- ordered Ba₀.₅Sr₀.₅F(112̄0) [#166], 6.6 Å thin film: r2SCAN meta-GGA density of states N(E) averaged over approximately E_F ± 0.2 eV 0.315 states/eV per atom
- Y2ZnIn [Fm-3m], (110) surface, 12.8 Å film: DFT (PBEsol) (remark: doubtful) density of states N(E) averaged over approximately E_F ± 0.2 eV 1.009 states/eV per atom
- InPt₂Ti₂, slab cut parallel to the (100) plane, film thickness ~7 Å, plane indexed on the ordered lattice, Pd replacing the outermost Pt atoms: r2SCAN meta-GGA density of states N(E) averaged over approximately E_F ± 0.2 eV 0.960 states/eV per atom
- trinickel boride(1 0 0) [#63], 5.4 Å thin film: HSE06 hybrid DFT density of states N(E) averaged over approximately E_F ± 0.2 eV 0.415 states/eV per atom
- ordered MoSi₁.₅Ge₀.₅(0 1 0) [#38], 9.1 Å thin film: DFT (PBEsol) density of states N(E) averaged over approximately E_F ± 0.2 eV 0.476 states/eV per atom
- Pb₂U(1 0 0) [#65], 6.7 Å thin film: r2SCAN meta-GGA density of states N(E) averaged over approximately E_F ± 0.2 eV 1.101 states/eV per atom, electron spin polarization in an energy window around E_F 3.39 %, maximum atom-resolved spin moment 2.242 μB
- Ag₈Pd [#139]: HISS density of states N(E) averaged over approximately E_F ± 0.2 eV 0.201 states/eV per atom
- Au₂CaMg(112̄0) [#166], 7.0 Å thin film: DFT-LDA density of states N(E) averaged over approximately E_F ± 0.2 eV 0.402 states/eV per atom
- GePt₂SrZn(1 0 0) [#119], 4.3 Å thin film: DFT (PBEsol) density of states N(E) averaged over approximately E_F ± 0.2 eV 0.480 states/eV per atom
- HfPdSi(101̄0) [#189], 13.2 Å thin film: rev-vdW-DF2 density of states N(E) averaged over approximately E_F ± 0.2 eV 0.347 states/eV per atom
- BiN₂Sc₄Sn(112̄0) [#187], 8.3 Å thin film: DFT-LDA density of states N(E) averaged over approximately E_F ± 0.2 eV 0.659 states/eV per atom
- CoPd₅(1 0 0) [#65], 5.7 Å thin film: r2SCAN meta-GGA density of states N(E) averaged over approximately E_F ± 0.2 eV 1.111 states/eV per atom, electron spin polarization in an energy window around E_F -44.51 %, maximum atom-resolved spin moment 2.421 μB
- Au₃Cu₂(0 0 1) [#12], 13.4 Å thin film: BEEF-vdW density of states N(E) averaged over approximately E_F ± 0.2 eV 0.302 states/eV per atom
- GaGeNb₄(1 0 1) [#124], 10.0 Å thin film: DFT (PBEsol) density of states N(E) averaged over approximately E_F ± 0.2 eV 0.829 states/eV per atom
- BiPd₂(101̄0) [#189], 13.3 Å thin film: r²SCAN+SOC density of states N(E) averaged over approximately E_F ± 0.2 eV 0.455 states/eV per atom
- Fr2WOCl5 [I4mm], (100) surface, 7.1 Å film: DFT (PBEsol) density of states N(E) averaged over approximately E_F ± 0.2 eV 0.538 states/eV per atom